When amorphous-phase Sc2O3 is calculated with HSE06 on r²SCAN+rVV10 cells (remark: a learned potential made the glass), the computed gap including Urbach-type tail states is 5.58 eV.

We ran r²SCAN ΔSCF on r²SCAN+rVV10 geometries on a surface O atom (bonded to 2 Zr, and to Si of the adsorbate; 0.1 Å above the adsorbate-free surface's top heavy atom) beside reacted SiH2Cl2 (split into ClH2Si (on O and Zr) and Cl (on Zr)) on clean monoclinic ZrO2(-111) slab (at a coverage of 0.75/nm²) (remark: its lab check passed, but had no case like this; other products may be lower) and found that its O 1s core-electron binding energy (CEBE) from the adsorbate-free substrate's vacuum level on a scale anchored to one measured line is 536.41 eV, its ΔBE(O 1s) vs. the substrate peak is 1.26 eV, its initial-state contribution to the O 1s core-level shift relative to the substrate peak is 0.43 eV and its final-state term of ΔEB(O 1s) relative to the substrate peak is 0.83 eV.

When a short-circuited Al(001)/PbZr0.5Ti0.5O3(001)/Al(001) capacitor with a tetragonal P4mm film (17 cation planes thick, ending in (Zr,Ti)O2, ordered alloy, fcc Al strained to fit the film, abrupt single-domain model) is calculated with RPBE on r²SCAN+rVV10 geometries (remark: the same calculation in r2SCAN+rVV10 missed its lab check; carriers spilled into the film in r2SCAN+rVV10, so barriers and fields reflect a pinned band edge, not the interface; includes any change in the interface's bonding), the change in electron Schottky barrier height on polarization reversal (P away from minus toward the electrode) is -0.74 eV.

When the gas-phase reaction SnMe3(SMe) → SnMe3 + SMe is calculated with a collision-limit estimate on ωB97M(2)//PBE0-D3(BJ) (remark: not checked against measurements), the upper limit of log10 k∞ (k∞ in s⁻¹) at 200 °C is -15.3, the upper limit of log10 k∞ (k∞ in s⁻¹) at 300 °C is -9.4 and the upper limit of log10 k∞ (k∞ in s⁻¹) at 400 °C is -5.3.